Within optB86b-vdW on r2SCAN geometries, Ni migration by the vacancy mechanism in NiAl (space group Pm-3m) (self-diffusion, rich limits set by the pure elements or spontaneous vacancies, ignoring other compounds) (remark: the same calculation in r2SCAN missed its lab check; an upper bound; diffusion in real samples may be far faster) is found to have a Ni-rich activation energy for diffusion via equilibrium vacancies of 3.58 eV and an Al-rich activation energy for diffusion via equilibrium vacancies of 2.52 eV.
Within BEEF-vdW on rescaled rev-vdW-DF2 geometries, outward nitrogen transport at the (111)-oriented aluminum surface (from the preferred subsurface site in the top 2.15 Å to the preferred adsorption site, at 2.0 N atoms per nm²) (remark: a lower route may have been missed) is found to have an overall ΔE‡ (no ZPE correction) of 1.03 eV.
Within B2GP-PLYP-D3(BJ)//ωB97X-D3(BJ), gaseous MgClI (name: chloroiodomagnesium) (remark: not checked against measurements) is found to have an adiabatic ionization potential of 9.63 eV, a vertical electron affinity (VEA) of 0.48 eV, an EA (adiabatic) of 1.16 eV and a vertical detachment energy of the anion of 1.89 eV.
HN(CH3)2* dissociation to N(CH3)2* + H* on the (110) face of the γ phase of TiAl, Al-terminated was studied in rev-vdW-DF2 (remark: not checked against measurements), where its energy of reaction with all species adsorbed separately equals -0.39 eV.